Computed values

According to r2SCAN, an O atom (bonded to 1 Ga and 2 Zn; 2.36 Å from the defect) at interstitial H (charge +1; as a hydroxyl; nearest metals Zn at 2.6 Å, In at 2.6 Å, In at 2.7 Å, Zn at 2.9 Å and Zn at 3.1 Å) in low-density amorphous InGaZnO4 (5.24 g/cm³) (remark: not checked against measurements; a learned potential made the glass; without the cell's charged background, about 0.2 eV higher per unit of positive charge; with the core hole its sign may differ) has an O 1s XPS binding energy shift (initial-state approximation) referenced to the mean of all O sites in the defect-free film of 0.33 eV and an initial-state O 1s core-level shift (CLS) from the same atom's binding energy in the pristine structure of 0.29 eV.